Simulation summary

## Zr4CoPt in P4/mcc
r²SCAN results
rigidity modulus: 32.6 GPa
modulus of elasticity in tension: 89.4 GPa
Poisson ratio: 0.37
theoretical density: 8.88 g cm⁻³
modulus of hydrostatic compression: 114 GPa
universal anisotropy factor A_U: 1.0

## rhombohedral niobium gallium carbide in R-3m
r²SCAN results
enthalpy of formation: -0.52 eV atom⁻¹

## tetragonal Pt2NiFe in P4/mmm
r²SCAN results
electric field gradient V_zz at Fe: -2.46 ×10²¹ V/m²
η of the EFG at Fe: 0.00
electric field gradient V_zz at Ni: 1.02 ×10²¹ V/m²
η of the EFG at Ni: 0.00
magnitude of the Ni quadrupole coupling constant: 4.00 MHz
frequency of the uppermost Ni NQR line: 2.00 MHz

## orthorhombic PuPb2RbCl8 in Pmmm
r2SCAN+rVV10 shifted to the HSE06 gap results
direct optical absorption onset E_onset at 1 μm⁻¹: 5.28 eV
computed energy difference ΔE (absorption onset minus band gap): 1.82 eV
direct optical absorption onset E_onset at 10 μm⁻¹: 6.35 eV
direct optical absorption coefficient α at λ = 589 nm: 0.00 per μm
limiting efficiency of a 0.5-micrometre-thick solar cell based on the direct absorption spectrum: 0.1 %

## La4Ir6O19 in I23
r²SCAN results
number of electrons in occupied 5d states per La atom: 1.0
occupied La 5d band center relative to the valence band maximum: -4.15 eV
number of electrons in occupied 4f states per La atom: 0.2
occupied La 4f band center relative to the valence band maximum: -3.04 eV
number of electrons in occupied 5d states per Ir atom: 6.6
occupied Ir 5d band center relative to the valence band maximum: -4.09 eV

## rhombohedral Bi3P in R3m
r2SCAN+rVV10 results
ε″ (interband, 0.5 eV): 89
ε″ (interband, 0.75 eV): 63
ε″ (interband, 1 eV): 56
ε″ (interband, 1.25 eV): 57
ε″ (interband, 1.5 eV): 54
ε″ (interband, 2 eV): 45

## Sc2Ga3Al in Fmmm
r²SCAN results
average interband ε₂ between 800 and 2500 nm: 27

## CeYH2I4 in P-6m2
r2SCAN+rVV10 results
computed band gap: 0.81 eV